Ga2SeS (R3m), sheet, 2 layers by r²SCAN+D3(BJ) (remark: doubtful) => CBM depth below vacuum 3.68 eV
Hg7 S1 Se1 Te5 (Cm) by MACE-MPA-0+D3(BJ) (machine-learned potential) => B0 39 GPa